When tetragonal VW₄B₃ [I4/mcm, tetragonal] (partner: Cu(001)) is calculated with DFT (r2SCAN), the r2SCAN work of adhesion to Cu(001) is 4.15 J/m². When Sc5Zr4N10 [C2/m] is calculated with DFT (r2SCAN), the r2SCAN work of adhesion to Cu(001) is 1.17 J/m², the interfacial energy with Cu(001) (r2SCAN) is 1.89 J/m² and the r2SCAN wetting ratio with Cu(001) is 0.33.